Computed values

* VLiK2F6 (#225): r²SCAN+U ΔEf -3.23 eV atom⁻¹
* AlPt (#194): DFT (r2SCAN) density 11.10 g cm⁻³, energy relative to competing phases 154 meV atom⁻¹, E_coh per atom 5.59 eV atom⁻¹, DOS at EF 0.22 per eV per atom [observed: AlPt (P213): density 12.8 g/cm³ (X-ray)]
* Na2As2SeS3 (P1): DFT (r2SCAN) atomic volume 24.4 Å³ per atom
* aluminum nitride (AlN): hybrid DFT (HSE06) total (electronic + ionic) dielectric constant 8.1 [observed: static permittivity 9.14 (wurtzite, 300 K, reflectivity)]